Q: What does r2SCAN+rVV10 give for an unsupported 8-cation-layer HfO2 (101) slab cleaved from the tetragonal P42/nmc phase (Miller indices refer to a 3.6 × 3.6 × 5.2 Å cell, 4 O per 45 Å² cell on each surface replaced by 2 F each) (remark: not checked against measurements; it may have no barrier to the lower form; only metastable)?
A: The mean bond length in cation layer 1 (counted from the face with the higher vacuum level) is 2.102 Å, the mean bond length in cation layer 2 (counted from the face with the higher vacuum level) is 2.118 Å, the mean bond length in cation layer 3 (counted from the face with the higher vacuum level) is 2.138 Å, the mean bond length in cation layer 4 (counted from the face with the higher vacuum level) is 2.141 Å, the mean bond length in cation layer 5 (counted from the face with the higher vacuum level) is 2.140 Å and the mean bond length in cation layer 6 (counted from the face with the higher vacuum level) is 2.135 Å.

Q: What does r2SCAN+rVV10 give for an m-ZrO2 (010) slab in vacuum (P21/c, 6 cation layers) (each surface carrying 2 added NH3 per 27 Å²) (remark: not checked against measurements)?
A: The mean bond length in cation layer 1 (counted from the surface, mean of both faces) is 2.157 Å, the mean bond length in cation layer 2 (counted from the surface, mean of both faces) is 2.145 Å and the mean bond length in cation layer 3 (counted from the surface, mean of both faces) is 2.145 Å.

Q: What does r2SCAN+rVV10 give for an unsupported 6-cation-layer Hf0.5Zr0.5O2 (110) slab cleaved from the tetragonal P42/nmc phase (cations ordered in alternating Hf and Zr planes, 1 HF added to each face of the 26 Å² surface cell, Miller indices for a 3.6 × 3.6 × 5.2 Å cell) (remark: not checked against measurements; it may have no barrier to the lower form; only metastable)?
A: The mean bond length in cation layer 1 (counted from the surface, mean of both faces) is 2.114 Å, the mean bond length in cation layer 2 (counted from the surface, mean of both faces) is 2.170 Å and the mean bond length in cation layer 3 (counted from the surface, mean of both faces) is 2.151 Å.